| Crystal | Symmetry | Case | Functional | Remark | Result |
|---|---|---|---|---|---|
| monoclinic HfTaNiSi$_{2}$(010) surface | C2/m, no. 12 | thickness t = 5.7 Å | DFT-PBEsol | - | DOS within ~0.2 eV of E$_{F}$ 0.835 states/eV per atom |
| hexagonal ZrFeSb | P6$_{3}$mc, no. 186 | - | r²SCAN+rVV10 | - | DOS within ~0.2 eV of E$_{F}$ 0.462 states/eV per atom; spin polarisation near the Fermi level -20.64 %; maximum spin magnetic moment on a single atom 2.102 μ_B |
| tetragonal SrLaSi$_{4}$(100) surface | I$\bar{4}$m2, no. 119 | thickness t = 6.6 Å | DFT-r2SCAN | - | DOS within ~0.2 eV of E$_{F}$ 0.389 states/eV per atom |
| orthorhombic ZrPdSb(001) surface | Pnma, no. 62 | thickness t = 11.9 Å | r²SCAN+SOC | - | DOS within ~0.2 eV of E$_{F}$ 0.598 states/eV per atom |
| hexagonal Ag$_{3}$Sn | P6$_{3}$/mmc, no. 194 | - | DFT-PBEsol | - | DOS within ~0.2 eV of E$_{F}$ 0.271 states/eV per atom |
| hexagonal HfB$_{2}$(10$\bar{1}$1) surface | - | thickness t = 14.9 Å | DFT-r2SCAN | - | DOS within ~0.2 eV of E$_{F}$ 0.170 states/eV per atom |
| MgIrGe | P-62m | - | BLYP | doubtful | DOS within ~0.2 eV of E$_{F}$ 0.334 states/eV per atom |
| TiTcCoSn | F-43m | - | AM05 | - | DOS within ~0.2 eV of E$_{F}$ 0.248 states/eV per atom; mean Fermi speed 2.007 10⁵ m/s |